Computed values

With r2SCAN, we obtain for wurtzite ZnO with Be on 41.7% of the cation sites (stress-free, one quasi-random Zn28Be20O48 cell, single domain) (remark: not checked against measurements) an e33 of 0.75 C/m2, an e31 of -0.50 C/m2, an e15 of -0.32 C/m2 and an effective thin-film piezoelectric coefficient e31,f of -0.81 C/m2.
With LDA, we obtain for wurtzite AlN with In on 8.33% of the cation sites, with the dopants confined to every second basal plane (stress-free, Al44In4N48 cell, single domain) (remark: not checked against measurements) an e33 of 1.54 C/m2, an e31 of -0.65 C/m2, an e15 of -0.38 C/m2 and an effective thin-film piezoelectric coefficient e31,f of -1.12 C/m2.
Calculations on polar orthorhombic (Pca21) ZrO2 with Co on 3.12% of the cation sites and compensating vacancies on 1.56% of the O sites (stress-free, one quasi-random Zr31CoO63 cell, single domain, axis 1 the long one and 3 along the polarization as counted from fluorite) with r2SCAN (remark: not checked against measurements) yield an e33 of -1.35 C/m2, an e31 of -1.81 C/m2, an e32 of -1.89 C/m2, an e15 of -0.29 C/m2 and an e24 of 0.69 C/m2.
Calculations on wurtzite Al0.67Sc0.33N with Zn on 8.33% of the cation sites and Si on 8.33% of the cation sites (stress-free, one quasi-random Al24Sc16Si4Zn4N48 cell, single domain) with HSE06 (remark: not checked against measurements) yield an e33 of 2.48 C/m2, an e31 of -0.69 C/m2, an e15 of -0.26 C/m2 and an effective thin-film piezoelectric coefficient e31,f of -2.25 C/m2.
Calculations on Hf-doped wurtzite Al₀.₇₅Sc₀.₂₅N with Hf on 12.5% of cation sites and charge-compensating vacancies on 4.17% of cation sites (cell and ions relaxed to zero stress, one Al₂₈Sc₁₂Hf₆N₄₈ SQS cell, single ferroelectric domain) with r2SCAN (remark: not checked against measurements) yield an e33 of 3.02 C/m2, an e31 of -0.62 C/m2, an e15 of -0.15 C/m2 and an effective thin-film piezoelectric coefficient e31,f of -2.53 C/m2.
With PBEsol, we obtain for Si-doped o-ZrO₂ (Pca2₁) at 12.5% of the cation sites, with the dopants layered in successive adjacent cation planes perpendicular to a (σ = 0, Zr₂₈Si₄O₆₄ simulation cell, monodomain, direction 1 = longest axis, direction 3 = +P defined from the fluorite structure) (remark: not checked against measurements; functionals disagree widely) an e33 of -1.45 C/m2.
With r2SCAN, we obtain for Mo-doped polar orthorhombic (Pca2_1) Hf₀.₅Zr₀.₅O₂ with Mo on 12.5% of the cation sites and compensating vacancies on 6.25% of the cation sites (fully relaxed, one Zr₁₄Hf₁₂Mo₄O₆₄ special quasirandom structure (SQS), single-domain, x_1 along the long axis and x_3 along P, with P referenced to fluorite) (remark: not checked against measurements; the polar phase is strongly distorted; functionals disagree widely) an e33 of -1.26 C/m2.
Calculations on wurtzite Al0.67Sc0.33N with Si on 8.33% of the cation sites and C on 8.33% of the anion sites (stress-free, one quasi-random Al28Sc16Si4C4N44 cell, single domain) with PBEsol (remark: not checked against measurements) yield an e33 of 2.97 C/m2, an e31 of -0.82 C/m2, an e15 of -0.22 C/m2 and an effective thin-film piezoelectric coefficient e31,f of -2.87 C/m2.
Calculations on the polar Pca2₁ phase of Hf₀.₅Zr₀.₅O₂ with 6.25 cat.% Ca and compensating vacancies on 3.12% of O sites (Hf₁₅Zr₁₅Ca₂O₆₂ SQS (one configuration), (111) film, in-plane strain +2% biaxial, single domain, long axis labelled 1, polarization axis labelled 3 with its sense taken from the fluorite parent) with PBEsol (remark: not checked against measurements) yield an e33 of -0.79 C/m2, an e31 of -1.15 C/m2, an e32 of -1.61 C/m2, an e15 of -0.08 C/m2 and an e24 of 0.84 C/m2.
Calculations on ZrO₂ (polar orthorhombic, No. 29) doped with Ta on 3.12% of cation sites and N on 1.56% of anion sites (fully relaxed, one Zr₃₁TaO₆₃N special quasirandom structure (SQS), single-domain, x_1 along the long axis and x_3 along P, with P referenced to fluorite) with HSE06 (remark: not checked against measurements) yield an e33 of -1.41 C/m2, an e31 of -2.19 C/m2, an e32 of -1.87 C/m2, an e15 of -0.36 C/m2 and an e24 of 0.67 C/m2.
Calculations on the polar Pca2₁ phase of ZrO₂ with 6.25 cat.% Lu and compensating vacancies on 1.56% of O sites (Zr₃₀Lu₂O₆₃ SQS (one configuration), (001) film, in-plane strain +2% biaxial, single domain, long axis labelled 1, polarization axis labelled 3 with its sense taken from the fluorite parent) with LDA (remark: not checked against measurements) yield an e33 of -2.08 C/m2, an e31 of -1.83 C/m2, an e32 of -1.70 C/m2, an e15 of -0.35 C/m2 and an e24 of 0.61 C/m2.
Calculations on the polar Pca2₁ phase of HfO₂ with 6.25 cat.% Nd and compensating vacancies on 1.56% of O sites (fully relaxed, one Hf₃₀Nd₂O₆₃ special quasirandom structure (SQS), single-domain, x_1 along the long axis and x_3 along P, with P referenced to fluorite) with r2SCAN (remark: not checked against measurements) yield an e33 of -1.37 C/m2, an e31 of -1.81 C/m2, an e32 of -1.52 C/m2, an e15 of -0.33 C/m2 and an e24 of 0.57 C/m2.